Calculated properties

ωB97M-V/SMD//B3LYP-D4 predicts that the aqueous cleavage of the Si-O bond of Si(OH)2-O in the ring Si(OH)2O(SiH2O)4 (a cluster model of SiO2) by water (helped by H3PO4) (3 further explicit waters, etchant at 1 mol/L, an alternative to the lowest path found, associative path) (remark: this method missed its lab check) has an activation free energy at 25 °C (largest rise from the reactants or any earlier minimum) of 91.1 kJ mol⁻¹.
PBE0-D3(BJ)/SMD//B3LYP-D4 predicts that the H3O⁺-assisted cleavage of the Si–N bond of SiF3-N(SiH3)2 (a Si3N4 model cluster) by H3PO4 in water (3 further explicit waters, etchant at 1 mol/L, its parts already together, associative path) (remark: this method missed its lab check; ωB97M-V's Si-N barriers are far below those from measured etch rates) has an activation free energy at 25 °C (largest rise from the reactants or any earlier minimum) of 36.4 kJ mol⁻¹ and a log10 of the reaction rate per bond in 1/s from the Eyring equation at 25 °C with the preassociated etchant complex at 1 M of 6.4.
PBE0-D3(BJ)/SMD//B3LYP-D4 gives H3PO4 attack on an In(OH)F(H2O)-OIn(OH)2(H2O) cluster representing In2O3 with In–O bond rupture in aqueous medium (3 further explicit waters, etchant at 1 mol/L, an alternative to the lowest path found, a path on which the metal first binds the new group) (remark: this method missed its lab check; the metal has fewer neighbors than in many solids, so may react far more easily than its film; the metal may hold too few waters; ωB97M-V's barriers on metals are below measured ones; forms with a further bridge, which can be much lower, were left out) an activation free energy at 25 °C (largest rise from the reactants or any earlier minimum) of 46.6 kJ mol⁻¹.
PBE0-D3(BJ)/SMD//B3LYP-D4 gives the aqueous Si(CH2SiH3)(OH)2-NHSiH3 + F⁻ reaction (Si–N cleavage, SiCN cluster model) (3 further explicit waters, etchant at 1 mol/L, associative path) (remark: this method missed its lab check; ωB97M-V's Si-N barriers are far below those from measured etch rates) an activation free energy at 25 °C (largest rise from the reactants or any earlier minimum) of 77.0 kJ mol⁻¹ and a log10 of the reaction rate per bond in 1/s from the Eyring equation at 25 °C with 1 M etchant of -0.7.
r2SCAN-D4/SMD//B3LYP-D4 predicts that the aqueous cleavage of the Ge-O bond of GeCl(OH)2-OGeH3 (a cluster model of GeO2) by HF2⁻ (3 further explicit waters, etchant at 1 mol/L, associative path) (remark: this method missed its lab check) has an activation free energy at 25 °C (largest rise from the reactants or any earlier minimum) of 34.5 kJ mol⁻¹ and a log10 of the reaction rate per bond in 1/s from the Eyring equation at 25 °C with 1 M etchant of 6.8.
PBE0-D3(BJ)/SMD//B3LYP-D4 predicts that the aqueous cleavage of the B-O bond of B(OH)2-OPO(OH)2 (a cluster model of borophosphosilicate glass) by HF2⁻ (3 further explicit waters, etchant at 1 mol/L, associative path) (remark: this method missed its lab check) has an activation free energy at 25 °C (largest rise from the reactants or any earlier minimum) of 38.6 kJ mol⁻¹ and a log10 of the reaction rate per bond in 1/s from the Eyring equation at 25 °C with 1 M etchant of 6.0.
LC-ωPBE-D3(BJ)/SMD//B3LYP-D4 gives Si–O bond cleavage in Si(OSiH3)2F-OSiH3 (a cluster model of SiO2) by H2F3⁻ in aqueous solution (3 further explicit waters, etchant at 1 mol/L, an alternative to the lowest path found, associative path) (remark: this method missed its lab check) an activation free energy at 25 °C (largest rise from the reactants or any earlier minimum) of 59.2 kJ mol⁻¹.
ωB97M-V/C-PCM//B3LYP-D4 gives Ge–H bond cleavage in the germanium cluster model GeH(GeH3)(OH)-H by HF2⁻ in aqueous solution (3 further explicit waters, etchant at 1 mol/L, an alternative to the lowest path found, associative path) (remark: this method missed its lab check; rough, as a constrained structure stands in for a saddle; ωB97M-V's barriers for Ge and SiGe are far above those from measured etch rates) an activation free energy at 25 °C (largest rise from the reactants or any earlier minimum) of 119.5 kJ mol⁻¹.
DLPNO-CCSD(T)/CBS//B3LYP-D4 plus ωB97M-V/SMD solvation gives the aqueous cleavage of the Si-C bond of Si(OH)3-CH3 (a cluster model of a low-k organosilicate) by F⁻ with NH4⁺ (3 further explicit waters, etchant at 1 mol/L, its parts already together, associative path) (remark: this method missed its lab check) an activation free energy at 25 °C (largest rise from the reactants or any earlier minimum) of 167.4 kJ mol⁻¹ and a log10 of the reaction rate per bond in 1/s from the Eyring equation at 25 °C with the preassociated etchant complex at 1 M of -16.5.
LC-ωPBE-D3(BJ)/SMD//B3LYP-D4 predicts that the aqueous cleavage of the Si-O bond of SiF3-OSiF3 (a cluster model of SiO2) by HF (3 further explicit waters, etchant at 1 mol/L, associative path) (remark: this method missed its lab check) has an activation free energy at 25 °C (largest rise from the reactants or any earlier minimum) of 28.9 kJ mol⁻¹ and a log10 of the reaction rate per bond in 1/s from the Eyring equation at 25 °C with 1 M etchant of 7.7.
ωB97M-V/SMD//B3LYP-D4 gives the aqueous SiF3-SnH3 + F⁻ reaction (Si–Sn cleavage, SiGeSn cluster model) (3 further explicit waters, etchant at 1 mol/L, associative path) (remark: this method missed its lab check; rough, as its top isn't a saddle) an activation free energy at 25 °C (largest rise from the reactants or any earlier minimum) of 28.2 kJ mol⁻¹, a log10 of the reaction rate per bond in 1/s from the Eyring equation at 25 °C with 1 M etchant of 7.9 and a common logarithm of the per-bond second-order rate constant k_2 in L mol⁻¹ s⁻¹ (Eyring theory, 25 °C, infinite dilution) of 7.9.
ωB97M-V/SMD//B3LYP-D4 gives the combined attack of HF and H3O⁺ in aqueous solution that cleaves the Si–N bond at a SiF-NH vertex of the Si4(NH)6 cage (silicon nitride cluster model, H on the other vertices) (3 further explicit waters, etchant at 1 mol/L, its parts already together, an alternative to the lowest path found, associative path) (remark: this method missed its lab check; ωB97M-V's Si-N barriers are far below those from measured etch rates) an activation free energy at 25 °C (largest rise from the reactants or any earlier minimum) of 19.8 kJ mol⁻¹.